crystal & space group & system & theory & remark & result \\
\hline
non-crystalline In–Ga–Zn oxide with [In]:[Ga]:[Zn] = 1:3:6 & - & O atom (bonded to 4 Zn; 3.08 Å from the defect) at interstitial H (charge -1; as a hydroxyl; nearest metals Zn at 2.4 Å, Ga at 2.4 Å, Zn at 2.5 Å, Zn at 2.6 Å and Ga at 2.6 Å) & r2SCAN meta-GGA & not checked against measurements; a learned potential made the glass; metals trap two of the electrons, and in HSE06 such forms are almost never as stable as charge +1; includes a lasting rearrangement of the glass; without the cell's charged background, about 0.2 eV higher per unit of positive charge; with the core hole its sign may differ & O 1s binding energy shift in the initial-state approximation, relative to the O mean in the pristine film -0.36 eV; O 1s binding energy shift without final-state effects, relative to the same atom in the absence of the defect -0.19 eV \\
the gas-phase ion-pair formation e⁻ + PtCl2(cod) → PtCl(cod)⁺ + Cl⁻ + e⁻ & - & cod: 1,5-cyclooctadiene & ωB97M-V//ωB97X-D3(BJ) & not checked against measurements & thermodynamic threshold energy at 0 K 6.80 eV \\
the reaction Si2H6* → SiH3SiH2* + H* on Rh(211) precovered with 5.6 Cl per nm² & - & 1.07 nm² cell & rev-vdW-DF2 & the saddle has no imaginary mode on a rigid slab; the saddle is mainly another motion than the bond's breaking & d$_{TS}$(Si-H), breaking bond 1.51 Å; net Bader charge of the adsorbate at the transition state 0.03 e; E$_{ZPE}$(TS) − E$_{ZPE}$(IS) 0.00 eV \\
V_N near the Si$_3$N$_4$/GaN interface on the polar faces of GaN & - & 6.0 Å into GaN from interface 2, N-face GaN (000-1) / Si$_3$N$_4$, 4-fold Ga coordination & TASK & one site in one model; one charge is only metastable; the same calculation in HSE06 missed its lab check & ε(+3/+1) − E$_{VBM}$, GaN -0.06 eV; ε(+2/+1) − E$_{VBM}$, GaN -0.13 eV \\
TaN & P-6m2, no. 187 & free-standing wire, 1.56 nm across and running along [2-1-10],, wire stoichiometry Ta$_{26}$N$_{26}$, 52 atoms in the 1D unit cell & RPBE on rescaled r2SCAN geometries & - & g(E$_F$), electronic density of states per atom at the Fermi level 0.319 states/(eV atom) \\
2H-AlN & - & manganese-for-aluminum substitution, charge +1, spin 3/2, about Cs symmetry, nucleus: Mn with 4 N at 1.87 to 1.90 Å, part of the defect and with the most spin & DD-PBE0 on HSE06 geometries & not checked against measurements & C$_Q$(⁵⁵Mn) 74.2 MHz \\
Si$_2$N$_2$O & - & Si recoil, sinoite, lattice a > b > c, PKA coordinated by 3 N + 1 O, 200 atoms, T = 0 K, launched ≈3° off [010], 31° off the direction to a bonded neighbour, its line missing the N atom 1.5 Å ahead by 0.9 Å & r2SCAN molecular dynamics & - & max. KE of any other atom (E$_{PKA}$ = 11.9 eV) 2.9 eV; max. KE of any other atom (E$_{PKA}$ = 17.2 eV) 4.3 eV; max. KE of any other atom (E$_{PKA}$ = 20.6 eV) 5.1 eV; max. KE of any other atom (E$_{PKA}$ = 24.8 eV) 6.2 eV; max. KE of any other atom (E$_{PKA}$ = 29.7 eV) 7.3 eV; max. KE of any other atom (E$_{PKA}$ = 35.7 eV) 8.5 eV \\
second intermediate in the aqueous cleavage of the Si-C bond of SiF3-CH=CH2 (a cluster model of a low-k film, as made or after a plasma) by water & - & 3 further explicit waters, in pure water, associative path; at this point: adduct & ωB97M-V/SMD//B3LYP-D4 & - & WBI of the Si–C bond to the leaving group 0.75; q$_{IAO}$(central Si) 1.90 e; IAO charge on the leaving C -0.62 e; Wiberg bond index of the newly formed Si–O bond 0.65 \\
Ti adatom on Hf(0001) & - & - & DFT (PBEsol) & - & shortest distance to an Hf atom at the most stable adsorption site 2.66 Å; h$_{ad}$ at the global-minimum site (zero at the clean surface's outermost atom) 2.02 Å; adatom spin moment magnitude (Hirshfeld) at the preferred adsorption site 1.43 μB \\
wurtzite GaN & P6$_3$mc, no. 186 & complex of a zinc-for-gallium substitution and a missing nitrogen atom, total magnetic moment 0 μB for q = +2 and 1 μB for q = +1 & HISS + one-dimensional multiphonon theory with HSE06 coupling & one charge is never the lowest (negative U); such values missed their lab check badly, and real capture can be far faster & direct multiphonon hole capture cross-section at 300 K, charge state +1 9e-19 cm² \\
bulk FeF3 & R-3c & etch reaction FeF3(s) + 2 Hhfac(g) → FeF(hfac)2(g) + 2 HF(g) & r2SCAN+rVV10 & - & net reaction energy per atom removed 1.72 eV \\
[Zr(C$_4$H$_4$O$_5$)(OH)$_2$(H$_2$O)$_2$](aq) & - & distorted pentagonal bipyramidal, singlet, ligand bound by 1 alcohol OH and 2 carboxyl O, protonated at coordinated alcohol O; ligand, in any protonation state: L-malate & B3LYP-D4/C-PCM with no outer waters & - & longest Zr–water bond distance 2.357 Å \\